Computed values

When the fragmentation of adsorbed CH3OH into CH3 and OH adspecies on Al-terminated NiAl(100) is calculated with harmonic transition-state theory on rev-vdW-DF2 (remark: this method missed its lab check on barriers), the base-10 logarithm of the forward reaction rate constant in s⁻¹ at 200 °C is 5.0, the base-10 logarithm of the forward reaction rate constant in s⁻¹ at 300 °C is 6.7, the base-10 logarithm of the forward reaction rate constant in s⁻¹ at 400 °C is 7.9, the lg(k_rev/s⁻¹) at 300 °C, site-normalised, unit coverages is -14.2 and the log10 of the reactive sticking coefficient at 300 °C is -0.9.